Formula  Symmetry  Functional  Result
Ag₃SeF₂  Immm, no. 71  r²SCAN  elastic modulus c11 84.9 GPa; elastic modulus c12 50.6 GPa; elastic modulus c13 70.7 GPa; elastic modulus c22 117 GPa; elastic modulus c23 53.7 GPa; elastic modulus c33 84.8 GPa
K₂TlBSe₃  P2₁/m, no. 11  r²SCAN+rVV10  average Bader volume of K 22.4 Å³; average Bader volume of Tl 34.1 Å³; average Bader volume of B 8.3 Å³; average Bader volume of Se 37.8 Å³
MgFe₃Al₉  C2/m, no. 12  r²SCAN  Fe 3d orbital occupancy per atom 7.0; mean energy of the filled iron 3d states measured from the Fermi level -2.25 eV; Al 3p orbital occupancy per atom 2.3; mean energy of the filled aluminum 3p states measured from the Fermi level -4.06 eV
Mg₃Ga₉Al₂  Immm, no. 71  r²SCAN  elastic modulus c44 21.0 GPa; elastic modulus c55 14.2 GPa; elastic modulus c66 10.2 GPa